First-principles data

## gas-phase dissociative ionization e⁻ + Hf(NMe2)2(OH) → Hf(NMe2)2⁺ + OH + 2 e⁻
B2GP-PLYP-D3(BJ)//ωB97X-D3(BJ) results
remark: not checked against measurements
0 K thermochemical threshold energy: 11.16 eV

## dissociative electron attachment to gas-phase RuF(CO)2 producing RuF(CO)⁻ and CO
B2GP-PLYP-D3(BJ)//ωB97X-D3(BJ) results
remark: not checked against measurements
0 K thermochemical threshold energy: -0.02 eV

## gas-phase dissociative ionization e⁻ + GaMe(NCO) → Ga(NCO)⁺ + CH3 + 2 e⁻
ωB97M-V//ωB97X-D3(BJ) results
remark: not checked against measurements
0 K thermochemical threshold energy: 10.74 eV

## the gas-phase dissociative electron attachment e⁻ + WHF5 → WF5⁻ + H
r²SCAN-D4//ωB97X-D3(BJ) results
remark: not checked against measurements
0 K thermochemical threshold energy: 0.11 eV

## dissociative electron attachment to gas-phase B(CF3)Cl2 producing BCl2⁻ and CF3
ωB97M-V//ωB97X-D3(BJ) results
remark: not checked against measurements
0 K thermochemical threshold energy: 2.98 eV

## the gas-phase ion-pair formation e⁻ + MoCl → Mo⁺ + Cl⁻ + e⁻
PBE0-D3(BJ)//ωB97X-D3(BJ) results
remark: not checked against measurements
0 K thermochemical threshold energy: 7.42 eV

## gas-phase dissociative electron attachment e⁻ + SiMe3(vinyl) → SiMe3⁻ + C2H3
r²SCAN-D4//ωB97X-D3(BJ) results
remark: not checked against measurements
0 K thermochemical threshold energy: 3.27 eV

## the gas-phase dissociative electron attachment e⁻ + (CF3)2CHOH → CF3CHCF3 + OH⁻, parent molecule: hexafluoroisopropanol
ωB97M-V//ωB97X-D3(BJ) results
remark: not checked against measurements
0 K thermochemical threshold energy: 2.36 eV

## electron-attachment-induced fragmentation of vapor-phase CHFI2 into CHI2⁻ and neutral F
PBE0-D3(BJ)//ωB97X-D3(BJ) results
remark: not checked against measurements
0 K thermochemical threshold energy: 2.54 eV

## dissociative electron attachment to gas-phase YCl3(PH3) producing YCl3⁻ and PH3
B2GP-PLYP-D3(BJ)//ωB97X-D3(BJ) results
remark: not checked against measurements
0 K thermochemical threshold energy: -0.56 eV

## gas-phase ion-pair formation e⁻ + Hf(MeCp)Me → Hf(MeCp)⁺ + CH3⁻ + e⁻
PBE0-D3(BJ)//ωB97X-D3(BJ) results
remark: not checked against measurements; a ground state's spin is unsure
0 K thermochemical threshold energy: 8.92 eV

## the gas-phase dissociative electron attachment e⁻ + RhMe2 → RhMe⁻ + CH3
ωB97M-V//ωB97X-D3(BJ) results
remark: not checked against measurements
0 K thermochemical threshold energy: 1.52 eV

## formation of the In(PH3)⁺/Cl⁻ ion pair in electron collisions with free InCl(PH3) molecules
r²SCAN-D4//ωB97X-D3(BJ) results
remark: not checked against measurements
0 K thermochemical threshold energy: 6.22 eV

## e + Rh(NH2)2 → NH2 + Rh(NH2)+ + 2e (dissociative ionization, gas phase)
ωB97M-V//ωB97X-D3(BJ) results
remark: not checked against measurements
0 K thermochemical threshold energy: 10.28 eV

## gas-phase ion-pair process e⁻ + Ru(OAc)2 → Ru(OAc)⁺ + OAc⁻ + e⁻
B2GP-PLYP-D3(BJ)//ωB97X-D3(BJ) results
remark: not checked against measurements
0 K thermochemical threshold energy: 8.75 eV

## gas-phase dissociative ionization e⁻ + OtBu → tBu + O⁺ + 2 e⁻, parent molecule: tert-butoxyl radical
PBE0-D3(BJ)//ωB97X-D3(BJ) results
remark: not checked against measurements
0 K thermochemical threshold energy: 17.68 eV

## the gas-phase ion-pair formation e⁻ + InHFCl → InHF⁺ + Cl⁻ + e⁻
ωB97M-V//ωB97X-D3(BJ) results
remark: not checked against measurements
0 K thermochemical threshold energy: 8.01 eV

## gas-phase dissociative ionization e⁻ + GeMe3(OtBu) → GeMe3⁺ + OtBu + 2 e⁻
B2GP-PLYP-D3(BJ)//ωB97X-D3(BJ) results
remark: not checked against measurements
0 K thermochemical threshold energy: 10.36 eV

## gas-phase ion-pair process e⁻ + Ge(SH)4 → Ge(SH)3⁺ + SH⁻ + e⁻
CCSD(T)//ωB97X-D3(BJ) results
remark: not checked against measurements
0 K thermochemical threshold energy: 7.85 eV

## gas-phase ion-pair formation e⁻ + P(NMe2)2 → P(NMe2)⁺ + NMe2⁻ + e⁻
CCSD(T)//ωB97X-D3(BJ) results
remark: not checked against measurements
0 K thermochemical threshold energy: 9.08 eV

## gas-phase dissociative electron attachment e⁻ + Sb(NMe2) → Sb + NMe2⁻
B2GP-PLYP-D3(BJ)//ωB97X-D3(BJ) results
remark: not checked against measurements; a ground state's spin is unsure
0 K thermochemical threshold energy: 1.44 eV

## the gas-phase ion-pair formation e⁻ + Nb(NtBu)H2 → Nb(NtBu)H⁺ + H⁻ + e⁻
CCSD(T)//ωB97X-D3(BJ) results
remark: not checked against measurements; some of this molecule's thresholds have a large triples correction
0 K thermochemical threshold energy: 8.83 eV

## gas-phase dissociative ionization e⁻ + ZnMe(NCO) → ZnMe + NCO⁺ + 2 e⁻
r²SCAN-D4//ωB97X-D3(BJ) results
remark: not checked against measurements
0 K thermochemical threshold energy: 16.20 eV

## dissociative attachment (e + CrO → Cr⁻ + O, gas phase)
r²SCAN-D4//ωB97X-D3(BJ) results
remark: not checked against measurements
0 K thermochemical threshold energy: 4.35 eV

## gas-phase dissociative electron attachment e⁻ + Hf(OtBu)2 → Hf(OtBu) + OtBu⁻
B2GP-PLYP-D3(BJ)//ωB97X-D3(BJ) results
remark: not checked against measurements
0 K thermochemical threshold energy: 3.67 eV

## gas-phase electron-impact dissociative ionization e + IrCl(CO)3 → Ir(CO)3⁺ + Cl + 2e
CCSD(T)//ωB97X-D3(BJ) results
remark: not checked against measurements
0 K thermochemical threshold energy: 11.61 eV

## gas-phase dissociative electron attachment e⁻ + tfac → CH3C(O)CHCO⁻ + CF3, parent molecule: the neutral radical of the trifluoroacetylacetonato ligand
PBE0-D3(BJ)//ωB97X-D3(BJ) results
remark: not checked against measurements
0 K thermochemical threshold energy: 0.33 eV

## gas-phase dissociative ionization e⁻ + FeCpCl → FeCp⁺ + Cl + 2 e⁻
ωB97M-V//ωB97X-D3(BJ) results
remark: not checked against measurements
0 K thermochemical threshold energy: 11.40 eV

## the gas-phase dissociative ionization e⁻ + SFBr → SF + Br⁺ + 2 e⁻
ωB97M-V//ωB97X-D3(BJ) results
remark: not checked against measurements
0 K thermochemical threshold energy: 13.97 eV

## electron-attachment-induced cleavage of vapor-phase SbFCl into neutral SbF and the atomic chlorine anion
PBE0-D3(BJ)//ωB97X-D3(BJ) results
remark: not checked against measurements
0 K thermochemical threshold energy: -0.16 eV

## e + Sb(SiH3) → SiH3+ + Sb- + e (ion-pair production, gas phase)
CCSD(T)//ωB97X-D3(BJ) results
remark: not checked against measurements
0 K thermochemical threshold energy: 9.18 eV

## the gas-phase dissociative electron attachment e⁻ + Rh(OH) → Rh + OH⁻
PBE0-D3(BJ)//ωB97X-D3(BJ) results
remark: not checked against measurements; a ground state's spin is unsure; an atom's spin-orbit lowering may be too small
0 K thermochemical threshold energy: 1.34 eV